{"formula": "ZrSi5N8", "sg": "Pm", "case": "+3% biaxial strain in the (010) plane, other dimensions held", "xc": "DFT-PBE", "calculated direct gap Eg,dir [eV]": 2.161}
{"formula": "TiSn₃O₈", "sg": "C222", "xc": "DFT-HSE06", "calculated energy gap [eV]": 4.03}
{"formula": "cubic argentous oxide", "xc": "DFT-r2SCAN", "lowest Γ-point phonon frequency excluding acoustic modes (imaginary reported as negative) [1/cm]": 45.35}
{"formula": "TiNiCu₂Al₈", "sg": "P422", "xc": "RPBE", "N(E) within ~0.4 eV of EF [states/eV per atom]": 0.439}